Simulation summary

[DD-PBE0 on HSE06 geometries] 4H-SiC (P6₃mc), P-Be pair (P_C–Be_Si), 4H polytype, charge 0, spin 1/2, on the hexagonal site of Si and the quasi-cubic site of C, about C1 symmetry, nucleus: Be with 3 C at 1.81 to 1.85 Å and 1 P at 2.12 Å, part of the defect, 2.12 Å from the atom with the most spin: isotropic hyperfine coupling constant for ⁹Be = -6.15 MHz, ⁹Be anisotropic hyperfine parameter b (A∥ = a + 2b) = -0.92 MHz, ⁹Be quadrupole coupling constant = 1.34 MHz, spin-up minus spin-down electron count in the atom's Voronoi cell = 0.058 electrons
[DD-RSH-CAM] BN (F-43m), Nb on B's site: emission bandwidth at 300 K for hole capture by a center of charge 0 = 0.58 eV
[r2SCAN+rVV10] Hf(NEtMe)4 adsorbed on bare Al(111), coverage 0.69 per nm², intact: shortest bond length between an Hf atom of the adsorbate and an Al atom of the surface = 3.23 Å, shortest bond length between an N atom of the adsorbate and an Al atom of the surface = 1.98 Å, largest Hf-N bond length change upon adsorption = 0.327 Å, largest C-N bond length change upon adsorption = 0.041 Å, largest C-H bond length change upon adsorption = -0.011 Å
[HSE06] near-interfacial C_i defect in an a-Al₂O₃/a-InGaZn₄O₇ stack, 1.8 Å into the amorphous InGaZn4O7 from interface 1, bonded to 3 O at charge +4, bonded to 1 O + 2 Zn at charge 0 (remark: one site in one model; one charge is only metastable; the glass itself may hold the carrier; a lower electronic state wasn't relaxed; this method missed its lab check): vertical transition level relative to the a-InGaZn₄O₇ valence band maximum, q = 0 → +1 = 1.62 eV, Franck-Condon shift in the final state of the 0 → +1 charge transition = 1.21 eV, mass-weighted atomic displacement on charge capture or emission, ΔQ (+1/0) = 3.9 amu^½ Å
[r2SCAN+rVV10] otherwise H-terminated Si(001)-2×1, band of the antisymmetric Ge-H stretch of GeH3 bonded to Ge (2 modes per cell) at the reacting site after the step Ge2H6(g) → Ge2H5* + H* (at the two atoms of one dimer (bare Si and bare Si)), 2.4 nm² cell (remark: the product may have lower forms): harmonic vibrational frequency of the band's lowest mode = 2144 cm-1, max. harmonic freq. in the band = 2153 cm-1, harmonic frequency ω seen with the IR field perpendicular to the surface plane = 2146 cm-1, IR frequency in the harmonic approximation, with the E-field along the surface = 2151 cm-1
[harmonic transition-state theory on r2SCAN+rVV10//rev-vdW-DF2] SiI₃OC(CH₃)(CHC(CH₃)(O))* → acac* + SiI₃* step on NiSi(010) (Ni/Si termination, axes b < a < c), acac: acetylacetonate (remark: the same calculation in rev-vdW-DF2 missed its lab check on barriers; an adsorbate has partly split; it probably has a faster way to split; only an estimate, as no saddle converged): log10(k_rev/s⁻¹) at 300 °C, per site at unit coverages = -5.8
[PBEsol at r2SCAN's lattice] wurtzite AlN, vacancy-Be pair (V_N–Be_Al), charge 0, Cs symmetry: ⟨d(Be–N)⟩ over 3 N neighbors of the defect Be = 1.711 Å
[HSE06-D3(BJ)//r2SCAN+rVV10] Ge(111):F (1 F per top Ge), etch step (*Ge)3GeF + H(g) → (*Ge)2GeHF + *Ge• (H• breaking the Ge-Ge back bond), 1.25 nm² cell (remark: not checked against measurements; a structure isn't fully relaxed; its electronic state is in doubt): E(product) − E(separated reactants) = -0.90 eV
[optB88-vdW//rev-vdW-DF2] the reaction CH3CH2OH* → CH3CHOH* + H* on Rh(111) precovered with 1.9 (Cp) per nm², 1.57 nm² cell (remark: the same calculation in rev-vdW-DF2 missed its lab check on clean surfaces' barriers; any barrier to entering the layer is left out): transition-state energy referenced to the vapor-phase reactant = 0.00 eV
[HSE06 on r2SCAN+rVV10 geometries] Hf₀.₇₅Zr₀.₂₅O₂ (Pca2₁) doped with Ti at 3.12% of the cation sublattice, stress-free, one quasi-random Hf23Zr8TiO64 cell (remark: not checked against measurements): calculated band gap (counting any defect levels) = 4.66 eV
[r2SCAN] wurtzite GaN (P6₃mc), Mn-B pair (Mn_Ga–B_Ga), charge -1, C1 symmetry, local vibrational mode: the highest of 7, mainly a stretch of N-B: harmonic vibrational frequency = 812 cm-1, harmonic LVM frequency for ¹⁰B instead of ¹¹B at the defect B site = 834 cm-1, harmonic wavenumber after ¹⁴N → ¹⁵N isotope substitution at an N site 1.58 Å from the defect B atom = 807 cm-1
[r2SCAN+rVV10] OH-terminated α-cristobalite SiO₂(101) with 4.9 OH nm⁻² as single silanols, reaction Y-O-H* + SiCl4 → Y-O-SiCl3* + HCl (next cycle's ligand exchange; following O-H* + YCp3 → O-Y(C5H5)2* + CpH and then O-Y(C5H5)2* + H2O → O-Y(C5H5)(OH)* + CpH and then O-Y(C5H5)(OH)* + H2O → O-Y(OH)2* + CpH; the grafted Y is bonded to three O and one OH of the surface), 1.63 nm² cell (remark: a surface group had already gained or lost an atom, unlike in the equation; the starting fragment isn't quite the equation's): change in outward dipole moment per cell from the pre-reaction to the post-reaction surface (any gaseous product removed) = -0.24 e Å
[ωB97M-V/SMD//B3LYP-D4 with 12 explicit outer waters and a learned potential's vibrations] aqueous conversion of [Ce(C5HF6O2)(H2O)6]²⁺ (square antiprismatic, doublet, ligand bound by 2 carbonyl O) to [Ce(C5HF6O2)(H2O)7]²⁺ (capped square antiprismatic, doublet, ligand bound by 2 carbonyl O), balanced by liquid water; ligand, in any protonation state: hexafluoroacetylacetonate (remark: not checked against measurements; unsure by about 10 kJ/mol): standard Gibbs free energy change at 25 °C = 20.0 kJ/mol
[PBEsol+SOC + Landauer transport] Zn-doped Σ5 (001) twist grain boundary of fcc Ir, substituting for Ir, 1.35 solute atoms per nm² (remark: the same calculation in r2SCAN missed its lab check on pure metals' clean boundaries; may not be converged): additional specific resistance due to the solute = 0.075 fΩ m², specific resistance = 0.687 fΩ m², mean electron reflection probability = 56.9 %, specific Landauer conductance (per unit area) = 0.8284 ×10¹⁵ S/m²
[r2SCAN+rVV10] Be-doped polar orthorhombic ZrO₂ (Pca2₁) with Be on 3.12% of cation sites and charge-compensating vacancies on 1.56% of O sites, (111) film at +2% biaxial strain, one quasi-random Zr31BeO63 cell, uniform polarization reversal with oxygen crossing the cation planes, through Pbcm (remark: this method missed its lab check; real films switch at far lower fields): intrinsic Ec from the steepest slope of the path (forward) = 15.9 MV/cm, intrinsic coercive field from max. dE/dP along the path, backward switching = 16.0 MV/cm
[r2SCAN+rVV10] clean InSb(110), reaction PH2C(CH3)3(g) → PHC(CH3)3* + H* (dissociative adsorption; PHC(CH3)3 goes to the In atom and H to the Sb atom) at two bonded surface atoms (bare In and bare Sb), 1.80 nm² cell: P-In bond length of the newly formed bond in the product = 2.54 Å, H-Sb bond length of the newly formed bond in the product = 1.71 Å
[binary-encounter-Bethe (BEB) theory on Hartree-Fock orbitals with an ωB97M-V threshold] gaseous SiCl(OMe), name: chloro(methoxo)silicon (remark: this method missed its lab check): maximum total ionisation cross section by electron impact = 10.2 Å²
[HSE06] CdMg₃Te₄ (P-43m), Mo dopant on a Mg site (Mo_Mg), an ordered alloy: most positive stable charge = 2 e, minimum stable charge state = -1 e
[LAK on r2SCAN geometries] a-Ga₂O₃, Ga atom (neighbours O at 1.84, 1.84 and 1.86 Å; H at 1.56 Å; nearest metal Ga at 3.04 Å; 1.56 Å from the defect) at an O vacancy holding one H (charge 0; as H on metal; the missing O was bonded to 4 Ga; nearest metals Ga at 1.7 Å, Ga at 2.2 Å, Ga at 2.2 Å, Ga at 2.3 Å and Ga at 3.4 Å) (remark: not checked against measurements; a learned potential made the glass; the isotropic part lacks core polarization; this form is never the stable one in HSE06): Fermi contact term of the ⁶⁹Ga nucleus = 160 MHz, ⁶⁹Ga hyperfine tensor principal component with the smallest absolute value = 151 MHz, ⁶⁹Ga hyperfine tensor eigenvalue of second-largest magnitude = 152 MHz, largest-magnitude ⁶⁹Ga A-tensor principal component = 176 MHz
[LC-ωPBE-D3(BJ)/SMD//B3LYP-D4 with no outer waters] the aqueous equilibrium [Ir(H2O)6]³⁺ + C3H4N2 ⇌ [Ir(C3H4N2)(H2O)5]³⁺ + H2O, ligand, in any protonation state: imidazole (remark: the same calculation in ωB97M-V/SMD missed its lab check; the method's mean absolute error on like measurements is 10.4 log units): log10 of the stability constant at 25 °C = 16.3
[PBE0-D3(BJ)//ωB97X-D3(BJ)] gas-phase oxidative addition Rh(EtCp) + HF → RhH(EtCp)F (remark: the same calculation in ωB97M-V missed its lab check on activation energies): activation enthalpy at 298 K relative to the separated reactants on the singlet surface = 11.0 kJ/mol
[rev-vdW-DF2 on r2SCAN+rVV10 geometries] Al₂SiO₅ (amorphous), reaction Al-O + HCl → Al-Cl + H-O of one molecule with one Al-O bond, at one 1.92 Å bond picked for a low transition state, with the attacked Al bonded to 5 O, and the leaving O to 3 Al at angles of 124° and 127° to the bond (remark: barely checked against measurements; a learned potential made the glass; probably about 0.2 eV too low, to judge by coupled cluster on molecules; the search is unsure in glasses with a metal): E(TS) − E(free molecule) − E(empty glass) = -0.20 eV, ΔE‡ relative to the molecule's lowest minimum beside the bond = 0.37 eV
[rev-vdW-DF2] reaction Mo(C6H6)(CO)3* + O* → Mo(CO)3* + cyclo[CH(O)CHCHCHCHCH]* on Mo(110) precovered with 9.1 O per nm², 1.75 nm² cell (remark: this method missed its lab check on clean surfaces' barriers; the path's real top is probably higher; only an estimate, as no saddle converged): activation energy Ea (reference: reactants adsorbed separately) = 4.39 eV
[harmonic transition-state theory on RPBE//rev-vdW-DF2] the reaction Hf(CH3)2Cp2* + H* → Hf(CH3)2(Cp)* + CpH* on Hf/N-terminated HfN(100) (remark: an adsorbed state has a lower form, perhaps behind a barrier; the saddle is only one stage's, and another may be higher; a lower minimum lies just before the saddle; DFT didn't follow the whole path): log₁₀(k1/s⁻¹), forward step, per site with θ = 1 for each adsorbed reactant, T = 200 °C = -16.9, log₁₀(k1/s⁻¹), forward step, per site with θ = 1 for each adsorbed reactant, T = 300 °C = -12.1, log₁₀(k1/s⁻¹), forward step, per site with θ = 1 for each adsorbed reactant, T = 400 °C = -8.7